orthorhombic Zn₉GeS₁₀ (space group C222₁, no. 20) by r2SCAN → calculated density 4.08 g/cm3, formation energy ΔEcp relative to the most competing phases 37 meV/atom, energy of cohesion 3.21 eV atom⁻¹
orthorhombic CdSiAs₂ (space group Pna2₁, no. 33) by r2SCAN → hydrogenic donor binding energy 6.5 meV, donor Bohr radius 82.8 Å, static permittivity εs in the screened Coulomb potential of a point charge 13.4
rhombohedral BaSnF₆ (space group R3̄, no. 148) by HSE06 → calculated direct band gap 7.89 eV
triclinic Sc₅Te₄Se₄ (space group P1̄, no. 2) by r2SCAN → mean atomic volume 27.8 Å³/atom
alpha-NbO₂ (space group I4₁/a, no. 88) by r2SCAN → electronic part of the relative permittivity at the r²SCAN level 9.74 [experimental value: electronic permittivity 7.4 (low-temperature tetragonal, along c, 298 K, IR reflectance oscillator fit)]
tetragonal Ba₂HfTaO₆ (space group P4/mmm, no. 123) by r2SCAN → mean atomic volume 14.1 Å³/atom
hexagonal Mg₃BN₃ (space group P6₃/mmc, no. 194) by r2SCAN → heat of formation -1.04 eV atom⁻¹
orthorhombic Li₄CuGa₂SbS₈ (space group Pmn2₁, no. 31), (110) surface by r²SCAN+rVV10 → γ_surf 0.48 J/m^2
monoclinic La₄Y₂O₉ (space group C2/m, no. 12) by r2SCAN → mean atomic volume 15.4 Å³/atom
monoclinic SrLaScTiO₆ (space group Pc, no. 7), Va(O)⁰ defect, O-rich by r²SCAN+U → defect formation energy 6.64 eV
Co3Ga7 (space group Im-3m) by r2SCAN → magnetization M 0.00 μB/atom
orthorhombic Zn₃WN₄ (space group Pmn2₁, no. 31) by r²SCAN+rVV10 → mean atomic volume 12.1 Å³/atom
Zr6Ga2C3Bi2 (space group P-3m1) by r²SCAN+rVV10 → calculated density 7.67 g/cm3, energy of cohesion 6.18 eV atom⁻¹, Fermi-level density of states 0.314 per eV per atom
La2BeAl2O7 (space group P-421m) by r2SCAN → bulk modulus B0 138 GPa
cubic pyrochlore Ca₂Ta₂O₇ by r2SCAN → static dielectric constant κ 62.1 [experimental value: Ca2Ta2O7 (monoclinic weberite polytype): static permittivity 22.6 (ceramic, microwave frequency, corrected for porosity)]
tetragonal LaAgOTe (space group P4/nmm, no. 129) by r2SCAN → heat of formation -2.11 eV atom⁻¹
tetragonal Ge₃SiO₈ (space group P4̄2₁m, no. 113) by r2SCAN → bulk modulus B0 266 GPa
AcCo2Si2 (space group P21/c), (013) surface, no spin by r2SCAN → work function φ 3.78 eV
tetragonal MgGeN₂ (space group I4̄2d, no. 122) by r²SCAN+rVV10 → calculated density 4.45 g/cm3, formation energy ΔEcp relative to the most competing phases 26 meV/atom, energy of cohesion 4.63 eV atom⁻¹ [experimental value: MgGeN2 (Pna21): density 4.41 g/cm³ (X-ray density, X-ray powder diffraction)]
SiN (space group Pnnm), (110) surface by r2SCAN → valence band maximum below the vacuum level 5.98 eV
MgReCN (space group P63mc) by r²SCAN+rVV10 → modulus of rigidity 193 GPa, Young's modulus 466 GPa
monoclinic La₂O₂(O₂) (space group C2/m, no. 12) by PBEsol → calculated density 6.04 g/cm3, formation energy ΔEcp relative to the most competing phases 115 meV/atom
alpha-GeTe by rev-vdW-DF2 → heat of formation -0.10 eV atom⁻¹ [experimental value: formation enthalpy -7.8 kcal/mol, or -0.169 eV/atom (298 K)]
cubic Ra₂ZnTeO₆ (space group Fm3̄m, no. 225) by r2SCAN → mean atomic volume 14.2 Å³/atom